Simulation summary

Calculations on the aqueous reaction Si(OH)3-NH2 + OH⁻ (Si–N scission, SiN_x cluster model) (4 extra explicit H2O, [etchant] = 1 M, associative pathway) with DLPNO-CCSD(T)/CBS//B3LYP-D4 plus ωB97M-V/SMD solvation (remark: this method missed its lab check) yield a G_rel of the 4th TS (Si–N bond-breaking step, 25 °C, separated reactants as reference) of -9.2 kJ/mol and a ΔG of the product complex vs. separated reactants (25 °C) of -51.0 kJ/mol.
With ωB97M-V/C-PCM//B3LYP-D4, we obtain for the aqueous cleavage of the Si-N bond of Si(NH2)2(OH)-NHSiH3 (a cluster model of silicon nitride) by acetic acid (3 extra explicit H2O, [etchant] = 1 M, associative pathway) (remark: this method missed its lab check) a Gibbs energy of the Si–O bond-forming transition state TS4 referenced to infinitely separated reactants at 25 °C of 15.8 kJ/mol, a ΔG(INT4) vs. separated reactants (adduct, 25 °C) of -11.9 kJ/mol, a Gibbs energy change from the isolated reactants to the fifth transition state (H transfer) at 25 °C of 26.9 kJ/mol, a relative Gibbs energy of intermediate 5 (adduct, 25 °C, separated reactants = 0) of 25.9 kJ/mol, a Gibbs energy of the sixth transition state relative to the separated reactants (H transfer, 25 °C) of 33.9 kJ/mol and a free energy of the sixth intermediate, an adduct, with respect to the isolated reactants at 25 °C of 22.5 kJ/mol.
With ωB97M-V/C-PCM//B3LYP-D4, we obtain for Si–O bond breaking by HF2⁻(aq) in the SiF3-OB(OH)2 cluster model of borosilicate glass (3 extra explicit H2O, [etchant] = 1 M, associative pathway) (remark: this method missed its lab check) a G_TS4 − ΣG(isolated reactants) at 25 °C (cleavage of the Si–O bond and transfer of H) of -8.6 kJ/mol and a ΔG of the product complex vs. separated reactants (25 °C) of -58.9 kJ/mol.
With ωB97M-V/C-PCM//B3LYP-D4, we obtain for the aqueous cleavage of the Si-N bond of Si(NH2)3-NH2 (a cluster model of silicon nitride) by water (helped by H2PO4⁻) (3 further explicit waters, etchant at 1 mol/L, associative path) (remark: this method missed its lab check; in ωB97M-V/SMD it lies below a neighboring minimum, so is no barrier from that side) a relative Gibbs energy of TS4 (hydrogen transfer, 25 °C, separated reactants taken as zero) of 18.6 kJ/mol and a Gibbs free energy change from the isolated reactants to the fifth transition state, which involves 2 hydrogen transfers, at 25 °C of 14.0 kJ/mol.